{"compound": "Co2Pt5NiSi8", "space_group": "Cm", "method": "MACE-MPA-0 (machine-learned potential)", "lowest optical phonon frequency at Γ (imaginary shown as negative) [cm^-1]": 60.63}
{"compound": "BaAlGaO3Cl2", "space_group": "P-62c", "method": "SevenNet-0 (machine-learned potential)", "lowest optical phonon frequency at Γ (imaginary shown as negative) [cm^-1]": -146.6}
{"compound": "rutile (TiO2)", "system": "(001) biaxial strain, ε∥ = +1.5%, ε⊥ = 0", "method": "DFT-r2SCAN", "lowest optical phonon frequency at Γ (imaginary shown as negative) [cm^-1]": 18.72}
{"compound": "AgNO2", "space_group": "Imm2", "system": "-1.2% strain applied along the [100] axis", "method": "PET-MAD-S 1.6+D3(BJ) (machine-learned potential)", "lowest optical phonon frequency at Γ (imaginary shown as negative) [cm^-1]": 56.62}
{"compound": "cubic LaAlO3", "space_group": "Pm-3m", "method": "DFT-PBE", "lowest optical phonon frequency at Γ (imaginary shown as negative) [cm^-1]": 133.5}
{"compound": "CoPtCu2", "space_group": "P2/m", "method": "EAM (force field)", "lowest optical phonon frequency at Γ (imaginary shown as negative) [cm^-1]": 83.75}
{"compound": "MnSnSe3", "space_group": "R3", "method": "MACE-MPA-0 (machine-learned potential)", "lowest optical phonon frequency at Γ (imaginary shown as negative) [cm^-1]": 52.57}
{"compound": "zinc-blende AlAs", "space_group": "F-43m", "system": "biaxially strained by -2% in the (001) plane", "method": "LAK", "lowest optical phonon frequency at Γ (imaginary shown as negative) [cm^-1]": 370.4}
{"compound": "Ag2CuAl", "space_group": "I-4m2", "method": "EAM (force field)", "lowest optical phonon frequency at Γ (imaginary shown as negative) [cm^-1]": 127.7}
{"compound": "ordered MoSe1.75Te0.25", "space_group": "Cm", "method": "optB88-vdW", "lowest optical phonon frequency at Γ (imaginary shown as negative) [cm^-1]": 94.69}
{"compound": "CrTaO4", "space_group": "Cmmm", "method": "MACE-MPA-0 (machine-learned potential)", "lowest optical phonon frequency at Γ (imaginary shown as negative) [cm^-1]": 73.68}
{"compound": "AlB2-type HfB2", "space_group": "P6/mmm", "system": "+1.6% strain applied along the [0001] axis", "method": "MACE-MPA-0 (machine-learned potential)", "lowest optical phonon frequency at Γ (imaginary shown as negative) [cm^-1]": 352.9}
{"compound": "CaF2", "space_group": "Pmc21", "system": "+3.38% [100]/[010] shear strain", "measured": "unstrained CaF2 (Fm-3m): electronic permittivity 2.06", "method": "DFT-PBE", "lowest optical phonon frequency at Γ (imaginary shown as negative) [cm^-1]": 92.11, "average high-frequency dielectric constant": 2.240}
{"compound": "AlSc2N3", "space_group": "P-3m1", "method": "PET-OMat-S+D3(BJ) (machine-learned potential)", "lowest optical phonon frequency at Γ (imaginary shown as negative) [cm^-1]": 184.4}
{"compound": "MnFe", "space_group": "P4/mmm", "method": "DFT-PBE", "remark": "doubtful", "lowest optical phonon frequency at Γ (imaginary shown as negative) [cm^-1]": 163.7}
{"compound": "L10 VIr", "space_group": "P4/mmm", "system": "+1.5% biaxial strain in the (001) plane, other dimensions held", "method": "DFT-PBEsol", "lowest optical phonon frequency at Γ (imaginary shown as negative) [cm^-1]": 161.9}